Computed values

compound  space group  system  functional  remark  result
tetragonal O₈Si₂TaY  I-4m2  uniaxial [100] strain of +2%, laterally clamped  GGA-PBE  -  nearest-neighbor distance averaged over all atoms 1.738 angstrom; shortest Ta–neighbor distance in the first coordination shell 2.114 angstrom; largest Ta–ligand distance in the first coordination shell 2.187 angstrom
trigonal In₂SSe₂  P-3m1  +2% biaxial strain in (0001), no Poisson relaxation  r2SCAN+D3(BJ)  -  nearest-neighbor distance averaged over all atoms 2.695 angstrom; shortest In–neighbor distance in the first coordination shell 2.646 angstrom; largest In–ligand distance in the first coordination shell 2.891 angstrom
CoFeTe₂  -  two-dimensional crystal, +1.5% in-plane biaxial strain  GGA-PBEsol  doubtful  nearest-neighbor distance averaged over all atoms 2.465 angstrom; thickness excluding van der Waals radii 3.118 angstrom; shortest Fe–neighbor distance in the first coordination shell 2.465 angstrom; largest Fe–ligand distance in the first coordination shell 2.700 angstrom
orthorhombic Al₂BeO₄  Pnma  sheared by +2.25% between the [001] and [100] axes  GGA-PBE  -  nearest-neighbor distance averaged over all atoms 1.704 angstrom; shortest O–neighbor distance in the first coordination shell 1.577 angstrom; largest O–ligand distance in the first coordination shell 1.915 angstrom